DFT results

We ran r²SCAN+rVV10 on ZrNi4As2(221) surface (space group P42/mnm, tetragonal) and found that its specific surface energy is 1.86 J/m².
We ran r2SCAN meta-GGA on pyrochlore In2Ge2O7 and found that its K_0 is 229 GPa.
When CaHgO2 (space group R-3m) is calculated with QSGW with the vertex, the fundamental gap from vertex-corrected quasiparticle self-consistent GW is 5.26 eV and the minimum direct band gap from QSGW with vertex corrections is 5.81 eV.
When Zn2GeS4 (space group I-42m, tetragonal) is calculated with HSE06+D3, the volume is 20.5 A^3/atom.
We ran r2SCAN meta-GGA on Rh2SnAs(101) surface (space group Pmn21, orthorhombic) and found that its specific surface energy is 1.28 J/m².
When HoMnO3 (space group Pnma) is calculated with r²SCAN+rVV10, the heat of formation is -3.13 eV/atom.
We ran r2SCAN meta-GGA on Zr7NbN8 (space group Fm-3m) and found that its rigidity modulus is 159 GPa and its modulus of elasticity is 399 GPa.
We ran HSE06 hybrid DFT on Sr4MoO6 (space group R-3c, rhombohedral) and found that its calculated energy gap is 1.77 eV.
When interstitial In in InF (space group Pbcm) is calculated with a hydrogen-like model (on r²SCAN+rVV10's band mass) (remark: a hydrogen-like estimate), the HSE06 donor ionization energy is 0.00 eV and the HSE06 energy separation between the deepest defect level and the nearest band edge is 0.00 eV.
When Zr2NbSi2(201) surface (space group P4/mbm, tetragonal) is calculated with r2SCAN meta-GGA, the specific surface energy is 2.17 J/m².
When Dy5Tl3 (space group I4/mcm, tetragonal) is calculated with r2SCAN meta-GGA (remark: 4f moments left out), the net magnetic moment μ is 0.00 μB per atom.
We ran HSE06 hybrid DFT on Ba2Ru7O18 (space group P-1, triclinic) and found that its calculated E_g (direct) is 1.19 eV.
We ran r²SCAN+rVV10 on Ag2GaBSe4 (space group I-4, tetragonal) and found that its calculated energy gap is 1.38 eV.
We ran r²SCAN+rVV10 on Al5Sb3Te3 (space group P2221, orthorhombic) and found that its net magnetic moment μ is 0.00 μB per atom.
We ran RPBE on Ru4Rh5(301) surface (space group I4/mmm, tetragonal) and found that its ΔE_H (RPBE) is -0.437 eV.
When ZnSnSbP (space group Cc, monoclinic) (temperature: 300, carriers: electrons, doping: 19) is calculated with AMSET in r²SCAN with spin-orbit coupling, the electron mobility at 300 K (AMSET) is 8144 cm² V⁻¹ s⁻¹ and the AMSET-predicted Seebeck coefficient α at 300 K for 10¹⁹ cm⁻³ electron doping is -83 μV/K.
We ran HSE06 hybrid DFT on AgCuCdSiTe4 (space group I-4) and found that its heat of formation is -0.29 eV/atom.
We ran r²SCAN+U on BaCaFeF7(110) surface (space group P21/c, monoclinic) and found that its specific surface energy is 0.48 J/m².
When Ba7Ca2Mn3V2O20 (space group R-3m, rhombohedral) is calculated with r²SCAN+U, the volume is 14.9 A^3/atom.
We ran r²SCAN+rVV10 on the (101) surface of Li2SrGeSe4 (space group I-42m) and found that its specific surface energy is 0.62 J/m².
When Zr4N5 (space group C2/m) is calculated with OFR2, the net magnetic moment μ is 0.00 μB per atom.
When Li3GdBr6 (space group C2) is calculated with r²SCAN+rVV10 (remark: the magnetic order is undecided), the net magnetic moment μ is 0.70 μB per atom.
We ran RPA, on RPBE's structures on Hf4TaN4(001) surface (space group I4/m, tetragonal) and found that its CO adsorption energy (RPA) is -3.13 eV.
We ran r2SCAN meta-GGA on ZrOsSi (space group P-62m, hexagonal) and found that its volume is 15.9 A^3/atom.
When TiGeO3 (space group R-3, rhombohedral) is calculated with r²SCAN, averaged at 300 K, over all directions, the direction-averaged hole mass is 0.61 m₀.
We ran r²SCAN+rVV10 on Tl2HgBr8 (space group C2/m) and found that its net magnetic moment μ is 0.00 μB per atom.
When La2N(0001) surface (space group R-3m, rhombohedral) is calculated with GGA-PBEsol, the workfunction is 3.42 eV.
We ran r²SCAN+U on CaZrMo(PO4)3 (space group R3c) and found that its D_calc is 3.38 g/cm3 and its decomposition energy (negative if stable) is 14 meV/atom.
When Dy2SeS (space group R-3m, rhombohedral) is calculated with r2SCAN meta-GGA, the D_calc is 8.13 g/cm3, the decomposition energy (negative if stable) is -7 meV/atom and the electronic density of states at the Fermi level N(E_F) is 0.31 per eV per atom.
We ran r²SCANh on Ba7CaPt8Te8O48 (space group P312) and found that its calculated energy gap is 3.64 eV.
We ran r2SCAN meta-GGA on Ca4B6O13 (space group I-43m, cubic) and found that its heat of formation is -2.88 eV/atom.
When CdIn2GeAs4 (space group I-4, tetragonal) is calculated with r²SCAN+rVV10, the D_calc is 5.59 g/cm3, the decomposition energy (negative if stable) is 20 meV/atom, the atomization energy per atom is 3.09 eV/atom and the electronic density of states at the Fermi level N(E_F) is 0.00 per eV per atom.